Computed values

At the WC level, the (110) surface of Mg5Zr4 (space group I4/mmm) (13.9 Å film) shows a density of states within about 0.2 eV of the Fermi level of 1.227 states/eV per atom. According to mBEEF, PtAgBi2 (space group P-3m1) has a density of states within about 0.2 eV of the Fermi level of 0.353 states/eV per atom and a mean Fermi velocity of 7.606 10⁵ m/s. According to rev-vdW-DF2, hexagonal As2 Rh1 Sc6 (space group P-62m) has a density of states within about 0.2 eV of the Fermi level of 1.370 states/eV per atom. At the GGA-PBEsol level, orthorhombic Al3 La3 Si1(0 1 0) (space group Imm2) (4.4 Å film) shows a density of states within about 0.2 eV of the Fermi level of 0.883 states/eV per atom. According to r²SCAN, cubic Mn1 Ta2 W1(1 1 0) (space group Fm-3m) (4.4 Å film) has a density of states within about 0.2 eV of the Fermi level of 1.218 states/eV per atom. At the HSE03 level, the (001) surface of NiCuTe (space group P4/nmm) (11.5 Å film) shows a density of states within about 0.2 eV of the Fermi level of 0.435 states/eV per atom. At the r²SCAN+SOC level, tetragonal La1 Pd2 Sc1(1 1 0) (space group P4/mmm) (11.9 Å film) shows a density of states within about 0.2 eV of the Fermi level of 0.816 states/eV per atom. At the BLYP level, trigonal Ir3 Sc2 Zn1(11-20) (space group P-3m1) (13.3 Å film) shows a density of states within about 0.2 eV of the Fermi level of 0.567 states/eV per atom. At the vdW-DF-cx level, orthorhombic Au2 Ti1 Zn2(0 1 0) (space group Cmcm) (8.6 Å film) shows a density of states within about 0.2 eV of the Fermi level of 0.678 states/eV per atom. According to EV93, hexagonal Hf1 N4 Ti1 Zr2(11-20) (space group P-6m2) (6.2 Å film) has a density of states within about 0.2 eV of the Fermi level of 0.505 states/eV per atom. According to AM05, trigonal Co2 Ni1 Si3 (space group P-3m1) has a density of states within about 0.2 eV of the Fermi level of 0.455 states/eV per atom. According to r²SCAN, CrIr3 (space group Pm-3m) has a density of states within about 0.2 eV of the Fermi level of 0.671 states/eV per atom, a mean Fermi velocity of 5.907 10⁵ m/s, a spin polarisation near the Fermi level of 40.56 % and a largest spin moment on one atom of 2.478 μB. At the vdW-DF-cx level, cubic Mo1 Zn3(1 1 1) (space group Pm-3m) (11.0 Å film) shows a density of states within about 0.2 eV of the Fermi level of 0.563 states/eV per atom. At the LDA level, the (100) surface of Mg3Ir2Cu (space group Cmmm) (6.4 Å film) shows a density of states within about 0.2 eV of the Fermi level of 0.532 states/eV per atom. At the optPBE-vdW level, hexagonal In1 Sn3 (space group P6_3/mmc) shows a density of states within about 0.2 eV of the Fermi level of 0.522 states/eV per atom. At the r²SCAN level, tetragonal Mg2 Si1(1 0 0) (space group P4/nmm) (10.3 Å film) shows a density of states within about 0.2 eV of the Fermi level of 0.284 states/eV per atom. At the HSE level, cubic Al2 Fe1 Mn1(1 1 0) (space group Fm-3m) (4.1 Å film) shows a density of states within about 0.2 eV of the Fermi level of 0.303 states/eV per atom, a spin polarisation near the Fermi level of -13.69 % and a largest spin moment on one atom of 3.837 μB. According to BLYP, the (11-20) surface of LaPdGaAl (space group R3m) (4.2 Å film) has a density of states within about 0.2 eV of the Fermi level of 1.189 states/eV per atom. At the r²SCAN+SOC level, tetragonal Al2 Mo2 Ti1(1 0 0) (space group P4/mbm) (13.5 Å film) shows a density of states within about 0.2 eV of the Fermi level of 0.569 states/eV per atom. According to vdW-DF3-opt1, TaNi5 (space group Cmmm) has a density of states within about 0.2 eV of the Fermi level of 0.771 states/eV per atom. At the LDA level, a two-dimensional crystal of trigonal Fe1 Ni1 Te1 (space group P-3m1) (1 layer) shows a density of states within about 0.2 eV of the Fermi level of 0.722 states/eV per atom, a spin polarisation near the Fermi level of -16.34 %, a largest spin moment on one atom of 2.163 μB, a magnetocrystalline anisotropy (positive for an easy axis) of -0.020 meV/atom, a magnetocrystalline anisotropy per area of the film (positive for an easy axis) of -0.146 mJ/m² and an orbital moment of the most magnetic element of 0.051 μB. At the GGA-PBEsol level, pyroxene-type FeGeO3(0 0 1) (7.5 Å film) shows a density of states within about 0.2 eV of the Fermi level of 0.268 states/eV per atom, a spin polarisation near the Fermi level of -90.90 % and a largest spin moment on one atom of 3.454 μB. At the HSE12s level, orthorhombic C5 Mo2 Si3 (space group Imm2) shows a density of states within about 0.2 eV of the Fermi level of 0.178 states/eV per atom. At the GGA-PBEsol level, tetragonal Al3 Rh2 Ti1 (space group P4/mmm) shows a density of states within about 0.2 eV of the Fermi level of 0.411 states/eV per atom, a shear modulus (Hill average) of 90.84 GPa, a Young's modulus (Hill average) of 230.4 GPa, an elastic constant C11 of 293.5 GPa, an elastic constant C12 of 92.52 GPa and an elastic constant C13 of 131.2 GPa. At the HSE level, monoclinic Cr1 Ni3 Pt1(1 0 0) (space group C2/m) (6.3 Å film) (remark: doubtful) shows a density of states within about 0.2 eV of the Fermi level of 0.601 states/eV per atom. At the r²SCAN+SOC level, orthorhombic Cu1 Ir1 Zr1(1 0 0) (space group Cmcm) (4.2 Å film) shows a density of states within about 0.2 eV of the Fermi level of 0.625 states/eV per atom. At the SG4 level, hexagonal Cu1 In1 Y1(10-10) (space group P-62m) (19.3 Å film) (remark: doubtful) shows a density of states within about 0.2 eV of the Fermi level of 0.631 states/eV per atom. At the r²SCAN+SOC level, trigonal C2 Ge2 Nb3 Ti1(11-20) (space group P3m1) (4.7 Å film) shows a density of states within about 0.2 eV of the Fermi level of 0.401 states/eV per atom. According to HSE, cubic Al2 Pd1(1 1 0) (space group Fm-3m) (18.7 Å film) has a density of states within about 0.2 eV of the Fermi level of 0.317 states/eV per atom. According to r²SCAN, the (001) surface of YCoGe2 (space group Cmcm) (4.1 Å film) has a density of states within about 0.2 eV of the Fermi level of 0.726 states/eV per atom. According to r²SCAN, a (111) film of WMo (about 7 Å thick, with Ru for the outermost W) has a density of states within about 0.2 eV of the Fermi level of 1.147 states/eV per atom. At the HSEsol level, hexagonal Cu1 In3 La3 Rh2(10-10) (space group P-62m) (19.5 Å film) shows a density of states within about 0.2 eV of the Fermi level of 0.482 states/eV per atom.